DFT results

Mo2ZrTi2N5 (space group C2/m)
functional: PET-OMAD-S (machine-learned potential)
elastic Debye temperature θ_D: 509.5 K

beta-Zn2BaAs2(101) slab (space group I4/mmm), 11.7-Å-thick slab
functional: GGA-PBEsol
ionisation energy: 4.45 eV

InGa4As5 (space group I-4), Be substituting for Ga, 25% Be
functional: PBE+D3(BJ)
computed largest E_g near the Fermi energy: 1.005 eV
computed E_LUMO − E_HOMO: 0.000 eV
experiment: Ga0.8In0.2As (alloy, F-43m): band gap 1.13 eV (film, 300 K, direct, epitaxial single crystal on (100) GaAs, n = 1e17 to 1e18 cm-3, electroreflectance)

ordered PtGe0.5Si0.5 (space group P21/m)
functional: GGA-PBE
formation enthalpy: -0.57 eV per atom

orthorhombic tridymite (SiO2) (space group C2221), (110) surface, 13.1 Å film
functional: GGA-PBE
electron affinity (EA): 4.88 eV
experiment: SiO2 (amorphous): electron affinity 0.9 eV (298 K)

α-Sr2VO4 (space group I4/mmm)
functional: r²SCAN+rVV10
net spin moment: 0.14 μB per atom

Hf2SeS3 (space group P-3m1)
functional: PBE+D3(BJ)
average volume per atom: 22.4 Å³ per atom

ReNbGe4(100) slab (space group C2/m), 4.1-Å-thick slab
functional: GGA-PBEsol
density of states within about 0.2 eV of the Fermi energy: 1.046 states/eV per atom

BaCr2As2 (space group I4/mmm), (101) surface, 7.6 Å film
functional: GGA-PBEsol
remark: not the ground state
surface energy σ: 1.06 J m-2

Zr2HfCN2 (space group P3m1), Ti_Hf, 1 out of 4
functional: GGA-PBE
cell parameter a: 3.253 Å
c: 7.952 Å
mean dopant–neighbour distance over the 6 closest atoms: 2.266 Å
atomic volume change ΔΩ/Ω_0: -1.273 %

CuPt-ordered InAlP2 (space group R3m)
functional: GGA-PBEsol
formation enthalpy: -0.36 eV per atom

cubic perovskite TiBaO3
functional: GGA-PBE
cell parameter a: 4.033 Å
theoretical density: 5.902 g/cm3
average distance from each atom to its closest neighbor: 2.184 Å
avg. distance from Ti to its 6 NNs: 2.017 Å
experiment: a = 4.01 Å (cubic perovskite), density 6.02 g/cm³ (cubic)

Heusler Zn2AgAu, neutral v_Zn, simulation box of 32 atoms
functional: GGA-PBEsol
mean outward relaxation of the nearest neighbours around the defect: -0.084 Å
largest displacement magnitude among host-lattice atoms: 0.172 Å

InGa2PAs2(100) slab (space group I-4m2), 8.1-Å-thick slab
functional: r²SCAN+D3(BJ)
remark: doubtful: it includes the strain energy of another functional's geometry
surface energy σ: 0.81 J m-2

CuAgBr2 (space group R3m), (11-20) surface, 4.1 Å film
functional: GGA-PBEsol
electron affinity (EA): 3.62 eV

Fe (space group Fm-3m)
functional: EAM (force field)
polycrystalline longitudinal sound velocity: 4.235 km s⁻¹
transverse wave speed c_T in a polycrystalline solid: 1.922 km s⁻¹
elastic Debye temperature θ_D: 282.2 K
experiment: Fe (Im-3m): longitudinal speed of sound 5957 m/s (293 K, soft iron), transverse speed of sound 3220 m/s; Fe (α, bcc): Debye temperature 464 K (calorimetric, low-temperature limit)